DFT results

compound, symmetry, functional, bulk modulus [GPa]
Sc17Mo3ReO36, "P1, no. 1", DFT-r2SCAN, 187
FeAsSe, P21/c, r2SCAN+rVV10, 141
RbInBi, "P4/nmm, no. 129", r2SCAN+rVV10, 20
PuInBi2, "P4/mmm, no. 123", DFT-r2SCAN, 53
Th3Si2, "P4/mbm, no. 127", DFT-r2SCAN, 92
CaNiSi2, Cmcm, DFT-r2SCAN, 102
GaTi6N4, "Cmcm, no. 63", DFT-r2SCAN, 214
Fe14CoAl, "Cmmm, no. 65", DFT-r2SCAN, 173
Nb2Ru3Sn2, "R3m, no. 160", DFT-r2SCAN, 204
Li4Ag4In, "P-3m1, no. 164", DFT-r2SCAN, 48
LaGaSe2, "Pm, no. 6", DFT-r2SCAN, 62
Rh5HgGa4, P4/mmm, DFT-r2SCAN, 191
SrTi2O5, "Pmmn, no. 59", DFT-r2SCAN, 64
Cu3PSe4, P-43m, DFT-r2SCAN, 72
Ba3Mn2S6, "I4/mmm, no. 139", DFT-r2SCAN, 52
SiSeS, "P21/c, no. 14", r2SCAN+D4, 17
PrCo2As2, "I4/mmm, no. 139", DFT-r2SCAN, 108
CaRuSi2, "P21/m, no. 11", DFT-r2SCAN, 116
Ta24W7Cu, "Fm-3m, no. 225", DFT-r2SCAN, 221
Tb4Sb3Te, "Pm-3m, no. 221", r2SCAN+rVV10, 69
Co2Ni4Cu, "R-3m, no. 166", DFT-r2SCAN, 211
Sc2Fe3Al, P63/mmc, DFT-r2SCAN, 103
CaIn, I4/mmm, DFT-r2SCAN, 38
Zr7GeO16, "P1, no. 1", DFT-r2SCAN, 193
Ni3TeO6 (trinickel tellurate), "R3, no. 146", DFT-r2SCAN, 186
Bi2TeSe6, "C2/m, no. 12", r2SCAN+D4, 35
MnFeGaO4, Imma, r2SCAN+U, 179
Sr2Zn2As3, "C2/m, no. 12", DFT-r2SCAN, 55
Ca7AuSn16O32, Cm, DFT-r2SCAN, 71
KNi4Sb2, "R-3m, no. 166", DFT-r2SCAN, 63
CuPtSbS2, "Pnma, no. 62", r2SCAN+rVV10, 97
GaAl2P3, "Cc, no. 9", DFT-r2SCAN, 89